Simulation summary

Na4Zr2Si3O12 (space group R-3c) / r²SCAN + spin-orbit coupling / valence spin splitting 0.00 meV / valence spin splitting coefficient α 0.00 eV Å / conduction spin splitting 0.00 meV / conduction spin splitting coefficient α 0.00 eV Å
Ta2WS6 (space group C2/m, No. 12) / r²SCAN+rVV10 / permittivity at 633 nm (ε1) 13 / permittivity at 633 nm (ε2) 11
MnPd5Sb (space group P4/mmm) / r2SCAN meta-GGA / shear modulus 54.5 GPa / Young's modulus 146 GPa / Poisson ratio 0.34 / density 10.1 g/cm³ / hydrostatic bulk modulus 148 GPa / universal anisotropy index 0.76
Zr3Ir2PdZn2Al (space group Amm2, No. 38) / r2SCAN meta-GGA (remark: metallic, and in good metals electrons carry most of the heat) / bulk over shear modulus 3.51 / longitudinal sound speed 4.69 km/s / transverse sound speed 2.13 km/s / mean sound speed 2.40 km/s / Debye temperature 277 K / minimum lattice thermal conductivity 0.75 W/(m K)
CaPdZn4 (space group F-43m) / r2SCAN meta-GGA / nearest neighbours (Zn–Zn) 2.53 Å / nearest neighbours (Pd–Zn) 3.00 Å / nearest neighbours (Ca–Zn) 3.01 Å
YNi4Pd8 (space group I4/mmm, No. 139) / r2SCAN meta-GGA / density 10.2 g/cm³
Ga2V2O7 (space group C2/c) / r²SCAN+U / mean Bader charge (Ga) 2.01 e / mean Bader charge (V) 2.18 e / mean Bader charge (O) -1.20 e
K2NpW3O12 (space group R-3m, No. 166) / r²SCAN+U / calculated least direct gap 1.72 eV / calculated band gap with spin-orbit coupling 1.45 eV
Y4AlTe (space group Pnma, No. 62) / r2SCAN meta-GGA / nearest neighbours (Y–Al) 3.02 Å / nearest neighbours (Y–Te) 3.11 Å
GeO2 (space group I4/m, No. 87) / r2SCAN meta-GGA / elastic constant (C11) 171 GPa / elastic constant (C12) 131 GPa / elastic constant (C13) 91.2 GPa / elastic constant (C33) 427 GPa / elastic constant (C44) 98.9 GPa / elastic constant (C66) 59.5 GPa
SrWN3 (space group P1, No. 1) / r2SCAN meta-GGA / electron effective mass 1.40 m_e
Mg6Ni2Sn (space group Immm, No. 71) / r2SCAN meta-GGA / plasma frequency 3.74 eV / rms Fermi velocity 4.84 ×10⁵ m/s / resistivity times mean free path 18.6 ×10⁻¹⁶ Ω m² / lowest plasma frequency 3.51 eV / highest plasma frequency 3.97 eV / resistivity times mean free path along best axis 17.3 ×10⁻¹⁶ Ω m²
PbCeV2O8 (space group I-4m2, No. 119) / r²SCAN shifted to the HSE06 gap / calculated onset above band gap 0.17 eV / onset of direct absorption at 10 per μm 2.07 eV / direct absorption at 589 nm 11 per μm / efficiency of an ideal solar cell 0.5 μm thick by direct absorption 23.1 %
Y2Pd4GaSn3 (space group P-4m2, No. 115) / r2SCAN meta-GGA / resistivity times mean free path along worst axis 22.5 ×10⁻¹⁶ Ω m²
MgCrV3S8 (space group R3m, No. 160) / r2SCAN meta-GGA / magnetic moment 0.5 μB/atom
Sc3Te (space group Pnma, No. 62) / r2SCAN meta-GGA / resistivity times mean free path along worst axis 163 ×10⁻¹⁶ Ω m²
CsK2ReO4 (space group I-4, No. 82) / r2SCAN meta-GGA / formation energy -1.8 eV/atom
Ba4Cu3SnO9 (space group Pm-3n) / r2SCAN meta-GGA / volume 15 Å³/atom
V2SiO4 (space group Fd-3m, No. 227) / HSE06 hybrid DFT / calculated least direct gap 3.08 eV
Ac2GeI2 (space group P-3m1) / r²SCAN+rVV10 / formation energy -1.5 eV/atom
C3H10CuO8 (space group P-1, No. 2) / r²SCAN+rVV10 shifted to the HSE06 gap / onset of direct absorption at 1 per μm 5.17 eV / calculated onset above band gap 0.94 eV / onset of direct absorption at 10 per μm 6.54 eV / direct absorption at 589 nm 0.00 per μm / efficiency of an ideal solar cell 0.5 μm thick by direct absorption 0.0 %
Rb2U3IrO12 (space group R-3m, No. 166) / r2SCAN meta-GGA / field gradient Vzz (Rb) 0.26 ×10²¹ V/m² / field gradient's asymmetry (Rb) 0.37 / quadrupole coupling size (Rb) 0.838 MHz / highest NQR line (Rb) 0.429 MHz
K3PbRh3O8 (space group R-3m, No. 166) / r²SCAN + spin-orbit coupling / valence spin splitting 0.00 meV / valence spin splitting coefficient α 0.00 eV Å / conduction spin splitting 0.00 meV / conduction spin splitting coefficient α 0.00 eV Å
KIn3Cl6 (space group P21/c, No. 14) / HSE06 hybrid DFT / calculated band gap 3.5 eV